Calculated properties

[HSE06+D3(BJ)] interstitial H atom close to the interface of amorphous SiO₂ with single-layer MoS₂, 0.4 Å from interface 1 on the monolayer MoS₂ side, q = +1: bonded to 1 O, q = -1: bonded to 1 S (remark: one site in one model; this method missed its lab check): isotropic hyperfine coupling constant A_iso of the 95Mo nucleus with the most spin density, charge state 0 = 41.5 MHz
[DFT (PBEsol)] lone Pd ad-atom on Rh(111): d_min(adatom–Rh) at the saddle point of the lowest-energy hopping path = 2.49 Å, transition-state height above the clean surface's topmost atom, for the lowest-barrier hop = 2.04 Å, QTAIM (Bader) charge at the saddle point of the lowest-barrier hop = -0.02 e, absolute Hirshfeld spin moment of the adatom at the saddle point of the easiest hop = 0.00 μB
[r2SCAN+rVV10] Ta(110) with 3.3 Br per nm² on its terrace, etch step *TaBr2 + *Br → TaBr3(g) (the Ta is an adatom, and takes Br from the terrace), 1.23 nm² cell (remark: not checked against measurements; other bonds change too): E_rxn to the adsorbed product state = 0.86 eV
[DFT (PBEsol)] alpha-cristobalite SiO₂ (101) surface carrying 4.9 × 10¹⁴ NH₂/cm², band of the N-C stretch of CH3 bonded to N (mixed with the N-C stretch of CH2 bonded to C and N; C-C stretch of CH3 bonded to C; the higher in wavenumber of 2 such; one mode per cell) at the reacting site after the step N-H* + Hf(NEtMe)4 → N-Hf(NEtMe)3* + HNEtMe, slab model with a cell area of 1.6 nm² (remark: one of several forms of this termination; the product may have lower forms): bond length averaged over the stretching bonds = 1.453 Å
[r2SCAN+rVV10] ZrO₂(1̄11) (monoclinic, hydroxylated, bridging OH at 4.5 nm⁻²), C atom (bonded to 3 H and C; C-C 1.52 Å) of intact adsorbed GaEt3, surface concentration Γ = 0.75 nm⁻² (remark: a bond of the surface opens): smallest bond length d(C–H) = 1.09 Å, largest bonded C–H distance = 1.10 Å, z − z(top heavy atom of the adsorbate-free surface) = 2.0 Å
[HSE06 hybrid DFT] monoclinic HfO₂(001) slab supported on non-crystalline SiO₂, O atom (bonded to 3 Hf at 2.02 to 2.07 Å; 2.3 Å from the defect's centre; 6.0 Å into the monoclinic HfO2 from the interface) at interstitial H (charge -1; 4.5 Å into the monoclinic HfO2 from the interface) in a stack (remark: one small model of the interface): IAO atomic charge of oxygen in the electronic ground state = -0.71 e
[ωB97X-D3(BJ)] reactant complex of the gas-phase ligand exchange MoOCl3 + Al(N(CH3)2)3 → MoO(N(CH3)2)Cl2 + Al(N(CH3)2)2Cl, doublet state: distance between the Mo and Cl atoms whose bond is broken in the reaction = 2.31 Å, molybdenum-chlorine bond order from Mayer analysis for the bond that the reaction breaks = 1.10, distance between the Al and N atoms whose bond is broken in the reaction = 1.88 Å, aluminum-nitrogen bond order from Mayer analysis for the bond that the reaction breaks = 0.71, r_Mo–N (bond formed during the reaction) = 2.32 Å, bond order (Mayer) of the Mo–N bond formed on going from reactants to products = 0.49
[DD-r2SCAN] α-alumina, Ga–vacancy complex (Ga_Al–V_O), net spin moment: 1 μB for charge +1, 0 μB for charge 0 (remark: one charge is never the lowest (negative U); such values missed their lab check): emission linewidth at 0 K for electron capture by the +1 charge state = 0.66 eV, free-to-bound emission linewidth at 0 K (hole capture in charge state 0) = 0.66 eV
[RPBE] a single In adatom at a B step (with a triangular microfacet) of Ir(111) (remark: the same calculation in r2SCAN+rVV10 missed its lab check on metal adatoms): E_ads(step foot) relative to the gas-phase atom (negative = exothermic) = -3.435 eV
[harmonic transition-state theory on r2SCAN+rVV10//rev-vdW-DF2] dissociation of adsorbed Si₃H₈ into adsorbed SiH₃SiH₂SiH₂ and H on F-covered, Si-terminated tetragonal WSi₂(112) (14.5 F nm⁻²), periodic surface cell of 1.24 square nanometres (remark: the same calculation in rev-vdW-DF2 missed its lab check on clean surfaces' barriers; the surface itself rearranges; the layer rearranges into a lower form than its reference; the layer has a lower arrangement that the search missed; counts from the reactant's rearranged layer; the top may be too high, as its layer is in a higher form than the reactant's; may include a further rebuilding of the surface): lg(k_fwd/s⁻¹) at 200 °C = -4.8, lg(k_fwd/s⁻¹) at 300 °C = -1.8, lg(k_fwd/s⁻¹) at 400 °C = 0.2
[DFT-LDA] charge-compensated Al/Ti co-doped polar orthorhombic Hf₀.₅Zr₀.₅O₂ (Pca2_1) with Al on 6.25% and Ti on 3.12% of cation sites and vacancies on 1.56% of O sites, unstressed, a single quasi-random Zr₁₅Hf₁₄Al₂TiO₆₃ supercell, uniform P reversal in which polar and spacer layers trade places (remark: not checked against measurements): energy barrier to polarisation reversal, ΔEb = 38.7 meV per formula unit, end-point energy difference of the switching path (final minus initial) at fixed dopant arrangement = 23.4 meV per formula unit, Ps along c (ΔP/2) = 45.6 μC/cm²
[rev-vdW-DF2//r2SCAN+rVV10] FeF₃(011̄2) slab at its fivefold-coordinated site, reaction Fe(CH3)* + 2 F* → Fe vacancy + FeF2(CH3)(g) at a top Fe atom (originally bonded to 5 F), in-plane supercell area: 1.33 nm2 (remark: not checked against measurements; its electronic state is in doubt): ΔE_des of the etch product = 3.63 eV
[r2SCAN on HSE06 geometries] wurtzite GaN (P63mc), Mo on Ga's site, charge +2, spin 1/2, about Cs symmetry, nucleus: Ga with 4 N at 1.92 to 2.03 Å, 3.22 Å from the atom with the most spin, mean of 2 alike (remark: the isotropic part lacks core polarization; in a test radical the isotropic part was over 25% off the all-electron value): gallium-69 contact hyperfine constant = 90.0 MHz, ⁶⁹Ga anisotropic hyperfine parameter b (A∥ = a + 2b) = 4.90 MHz
[r2SCAN meta-GGA] amorphous multicomponent oxide with In, Ga and Zn cations in a mole ratio of 1:4:1, In atom (bonded to 5 O; 3.12 Å from the defect) at interstitial H (charge -1; as H on metal; nearest metals Ga at 1.6 Å, Ga at 2.1 Å, In at 3.1 Å, Ga at 3.3 Å and Ga at 3.4 Å) (remark: not checked against measurements; a learned potential made the glass; usually not the lowest form at this charge; includes a lasting rearrangement of the glass; without the cell's charged background, about 0.2 eV higher per unit of positive charge; with the core hole its sign may differ): In 1s binding energy shift without final-state effects, relative to the In average in the defect-free film = 0.11 eV, initial-state contribution to the In 1s binding energy shift, referenced to the same atom with no defect present = -0.17 eV
[RPBE//r2SCAN+rVV10] α-AlF₃(011̄2) plus one AlF₃ unit, ligand transfer F* + Al(NMe2)3 → NMe2* + AlF(NMe2)2, which hands NMe2 to the added Al atom (originally bonded to 5 F), in-plane supercell area: 1.92 nm2 (remark: not checked against measurements): E_ads of the reactant prior to reaction (more negative = stronger binding) = -0.44 eV, ΔE (separated reactants → separated products, most stable surface structure found) = -0.35 eV
[ωB97M-V//r2SCAN+rVV10] AlN(101̄0) with NH₂ on every surface Al and H on every surface N, one per atom, reaction N-H* + N-Ta(NH2)4* → (N)2Ta(NH2)3* + NH3 (condensation; following N-H* + TaCl5 → N-TaCl4* + HCl and then N-TaCl4* + NH3 → N-TaCl3(NH2)* + HCl and then N-TaCl3(NH2)* + NH3 → N-TaCl2(NH2)2* + HCl and then N-TaCl2(NH2)2* + NH3 → N-TaCl(NH2)3* + HCl and then N-TaCl(NH2)3* + NH3 → N-Ta(NH2)4* + HCl; the grafted Ta is bonded to one N of the surface), 0.93 nm² simulation cell (remark: not checked against measurements; a surface group had already gained or lost an atom, unlike in the equation; the path ends above the lowest product, and the step's own rise may be far lower; the starting fragment isn't quite the equation's): energetic span of the reaction path, desorption included (largest rise from any state to a later one) = 1.22 eV
[r2SCAN meta-GGA] antiferrodistortive strontium titanate, substitutional Ag on the Ti site, charge +1, atom: O with 1 Ag at 1.98 Å, 1 Ti at 2.01 Å and 4 Sr at 2.61 to 2.94 Å, 2.0 Å from the defect (remark: metastable, as the same atoms form a lower defect): ground-state partial charge on oxygen from Bader analysis = -1.12 e, change in O Bader charge relative to the perfect crystal = 0.19 e
[G0W0@ωB97X-D3(BJ)//ωB97X-D3(BJ)] gaseous SiH2MeCl, name: chloro(methyl)silane (remark: not checked against measurements): ionisation energy of occupied level 8, counted from the highest, degenerate levels grouped = 23.2 eV, ionisation energy of occupied level 9, counted from the highest, degenerate levels grouped = 25.2 eV
[r2SCAN meta-GGA] diamond cubic silicon (Fd3̄m, no. 227), Bi–Si complex (Bi_Si–Siᵢ), net spin moment: 1 μB for charge 0, 0 μB for charge -1 (remark: it has rearranged away from the named sites; this method missed its lab check): (0/−) charge transition level above the VBM = 0.66 eV, (0/−) charge transition level below the CBM = 0.12 eV
[r2SCAN meta-GGA] TiSi₂ (titanium disilicide) (Fddd, no. 70), interstitial I diffusion, equilibrium configuration I replacing Si and displacing it, lattice parameters a < b < c, highest saddle point for 2D diffusion in the (010) plane, I adjacent to 4 Ti and 6 Si, host Si moved off lattice positions: shortest iodine-titanium distance = 2.50 Å, shortest iodine-silicon distance = 2.59 Å, I offset from the closest perfect-lattice Si position (a vacancy) = 1.25 Å
[r2SCAN+rVV10 on rev-vdW-DF2 geometries] bare Ag(111), ordered monolayer of the alkyne C8H6 (R-C≡CH → RCC* + ½ H2, R = phenyl), 3.47 molecules per nm², 1 per cell (remark: this kind of calculation missed its lab check; such changes were mostly too negative): work function difference (coated minus uncoated) = -1.17 eV
[optB88-vdW//rev-vdW-DF2] AlH(CH₃)I* → AlH(CH₃)* + I* step on the (001) face of Al/Cu-terminated η2-CuAl, indexed with b < c < a (remark: this method puts whole depositions too far uphill): ΔE of reaction with adsorbates at infinite separation = -0.11 eV
[HSE06 hybrid DFT] o-hafnium oxide (Pca2₁, no. 29), Si–vacancy complex (Si_Hf–V_O), charge +1, spin 1/2, on the O site with 4 Hf at a mean 2.18 Å, about C1 symmetry, nucleus: Hf with 6 O at 2.05 to 2.24 Å, 3.37 Å from the atom with the most spin (remark: the electron may be partly the host's own): net spin within the atom's Voronoi cell = 0.150 electrons, l = 0 projected spin population in the atom's PAW sphere = 0.001 electrons, spin-up minus spin-down p occupation in the atom's PAW sphere = 0.004 electrons, Nd↑ − Nd↓ in the atom's PAW sphere = 0.077 electrons
[rev-vdW-DF2] (CH3)2NNH2 adsorbed on Ru(0001) precovered with 3.1 Me-amd per nm², 1.59 nm² cell, Me-amd: N,N'-dimethylacetamidinate (remark: this method missed its lab check on clean surfaces; the clean surface's cell may differ in width): shift in adsorption energy vs. the clean surface (positive if weaker) = 1.46 eV
[B3LYP-D4/C-PCM with no outer waters] [Al(C₂H₄NO₂)₃] species in an aqueous medium, octahedral, singlet, ligand bound by 3 amine N and 3 carboxyl O; ligand, in any protonation state: glycinate: minimum Al–O_carboxyl bond distance = 1.883 Å, length of the longest aluminum–carboxyl oxygen bond = 1.888 Å, shortest Al–N(amine) bond length = 2.029 Å, longest Al–N(amine) bond length = 2.046 Å
[r2SCAN meta-GGA] zinc-blende GaSb (F-43m), Ga on Sb's site next to a vacancy of Sb, in its lowest form at each charge (remark: not checked against measurements): lowest eigenvalue of the elastic dipole tensor in charge state -1, with the Fermi level at the VBM (positive for lattice expansion) = -15.3 eV, second-largest principal value of the elastic dipole tensor Pij at q = -1 with the Fermi level at the valence band edge (positive sign for expansion) = -5.7 eV, largest principal elastic dipole component, q = -1, Fermi level referenced to and set at the VBM (positive sign for lattice dilation) = -3.8 eV
[HISS] O monovacancy near the interface of ZnO(112̄0) capped with amorphous Al₂O₃, distance to interface 2 = 4.2 Å, in a-Al₂O₃, Al coordination number 3 (remark: one site in one model; one charge is only metastable; not converged with the cell's size; a lower structure may be missing; the same calculation in HSE06 missed its lab check): thermodynamic charge transition level ε(+2/+1) referenced to the ZnO valence band maximum = 6.12 eV, thermodynamic charge transition level ε(+2/0) referenced to the ZnO valence band maximum = 4.70 eV
[HSE06 hybrid DFT] HfZrO₄ (HZO) (Pc, no. 7), vacancy–vacancy complex (V_O–V_Zr), O site, 2 Hf + 1 Zr neighbours at a mean 2.11 Å, net moment 1 μB at charge +1 and 0 μB at charge 0, metastable form at charge 0: (+/0) charge transition level above the VBM = 1.57 eV, (+/0) charge transition level below the CBM = 4.05 eV
[PBE0-D3(BJ)/SMD//B3LYP-D4] F⁻-induced Ge-Si bond rupture with NH₄⁺ present in the GeH(SiH₃)₂-SiH₃ cluster model of SiGe in aqueous media, 3 additional explicit water molecules, 1 M preassociated etchant, direct pathway without adduct formation (remark: this method missed its lab check; ωB97M-V's barriers for Ge and SiGe are far above those from measured etch rates): Gibbs energy of activation at 25 °C taken as the largest increase from the reactants or any preceding minimum = 182.7 kJ/mol, log10(k_Eyring/s⁻¹) per bond at 25 °C with 1 mol/L pre-associated etchant = -19.2
[r2SCAN on HSE06 geometries] cubic indium oxide, N–vacancy complex (N_O–V_In), charge +1, spin 1/2, on the In site with 6 O at a mean 2.19 Å, about C1 symmetry, nucleus: In with 5 O at 2.09 to 2.24 Å, 3.45 Å from the atom with the most spin (remark: this charge is never the stable one; the isotropic part lacks core polarization): isotropic part of the ¹¹⁵In hyperfine interaction = 11.4 MHz, b(¹¹⁵In) (A∥ = a + 2b) = 0.98 MHz
[r2SCAN meta-GGA] amorphous Ga-Zn oxide (Ga:Zn = 1:2), O atom (bonded to 4 Zn; 2.81 Å from the defect) at an O vacancy (charge +2; the missing O was bonded to 2 Ga and 2 Zn; nearest metals Zn at 2.1 Å, Ga at 2.2 Å, Ga at 2.5 Å, Zn at 2.6 Å and Zn at 3.1 Å) (remark: not checked against measurements; a learned potential made the glass; includes a lasting rearrangement of the glass; without the cell's charged background, about 0.2 eV higher per unit of positive charge; with the core hole its sign may differ): O 1s binding energy shift without final-state effects, relative to the O average in the defect-free film = 0.60 eV, initial-state contribution to the O 1s binding energy shift, referenced to the same atom with no defect present = 0.49 eV
[HSE06-D3(BJ)//r2SCAN+rVV10] hydroxylated bixbyite Y2O3(111), with 3.1 bridging OH per nm², reaction O-H* + O-Y(C5H5)2* → (O)2Y(C5H5)* + CpH (later ligand exchange; following O-H* + YCp3 → O-Y(C5H5)2* + CpH; the grafted Y is bonded to one O and one OH of the surface), 1.94 nm² cell (remark: not checked against measurements; includes a rearrangement after desorption): energy of desorption of the gaseous product = 0.02 eV